We ran LDA on a (100) slab of Co2Ge (thickness ≈ 7 Å, Pt substituted for the outermost Co) and found that its density of states within about 0.2 eV of the Fermi level is 1.186 states/eV per atom, its spin polarisation near the Fermi level is -53.95 % and its largest spin moment on one atom is 1.262 μB.
When a Cs2IrClBr5(100) slab (space group I4mm, #107) (3.7 Å thin film) is calculated with BEEF-vdW, the density of states within about 0.2 eV of the Fermi level is 0.917 states/eV per atom, the spin polarisation near the Fermi level is -87.93 % and the largest spin moment on one atom is 0.595 μB.
When a Sc8C2O(110) slab (space group C2/m, #12) (16.8 Å thin film) is calculated with HSEsol, the density of states within about 0.2 eV of the Fermi level is 0.748 states/eV per atom.
When a ZrIn2Al(100) slab (space group I4/mmm, #139) (10.3 Å thin film) is calculated with r2SCAN (remark: doubtful), the density of states within about 0.2 eV of the Fermi level is 0.553 states/eV per atom.
We ran r²SCAN+SOC on a ZrTaSi(001) slab (space group I4/mmm, #139) (14.6 Å thin film) (remark: doubtful) and found that its density of states within about 0.2 eV of the Fermi level is 0.538 states/eV per atom.
We ran vdW-DF on a (001) slab of MoNiB2 (around 13 Å in thickness, indices relative to the ordered structure's axes, outermost Ni exchanged for Co) and found that its density of states within about 0.2 eV of the Fermi level is 0.462 states/eV per atom and its largest spin moment on one atom is 0.008 μB.
When a CoAu8(100) slab (space group I4/mmm, #139) (13.0 Å thin film) is calculated with r2SCAN (remark: not the ground state; doubtful: the cells may be in different spin or electronic states, so their differences needn't come from the stated change), the density of states within about 0.2 eV of the Fermi level is 0.402 states/eV per atom, the spin polarisation near the Fermi level is -25.20 % and the largest spin moment on one atom is 2.331 μB.
We ran HISS on a VMoMnFeAl(11-20) slab (space group R3m, #160) (6.1 Å thin film) and found that its density of states within about 0.2 eV of the Fermi level is 0.411 states/eV per atom.
When a Rh2Pt(100) slab (space group I4/mmm, #139) (8.1 Å thin film) is calculated with LDA, the density of states within about 0.2 eV of the Fermi level is 1.877 states/eV per atom.
We ran HSE06 on the (100) surface of SrAg2GaS4 (space group I-42m) (13.5 Å film) (remark: doubtful: the cells may differ in a second way, such as a distortion that only some of them made, so their differences needn't come from the stated change) and found that its density of states within about 0.2 eV of the Fermi level is 0.322 states/eV per atom.
When YScInAl (space group F-43m, #216) is calculated with r2SCAN, the density of states within about 0.2 eV of the Fermi level is 0.430 states/eV per atom.
When an ordered Hf0.6Zr0.4C(110) slab (space group I4/mmm, #139) (9.3 Å thin film) is calculated with r2SCAN, the density of states within about 0.2 eV of the Fermi level is 0.138 states/eV per atom.
When a MgPtIn(100) slab (space group I4mm, #107) (12.1 Å thin film) is calculated with r²SCAN+SOC, the density of states within about 0.2 eV of the Fermi level is 0.283 states/eV per atom.
When a La6NbO12(10-11) slab (space group R-3, #148) (13.2 Å thin film) is calculated with optPBE-vdW, the density of states within about 0.2 eV of the Fermi level is 0.513 states/eV per atom.
When MnIr2Al4 (space group R-3m, #166) is calculated with r2SCAN, the density of states within about 0.2 eV of the Fermi level is 0.262 states/eV per atom, the spin polarisation near the Fermi level is -27.93 % and the largest spin moment on one atom is 3.612 μB.
When a Sc2Au4ZnGa(10-10) slab (space group R-3m, #166) (5.3 Å thin film) is calculated with r2SCAN, the density of states within about 0.2 eV of the Fermi level is 0.568 states/eV per atom.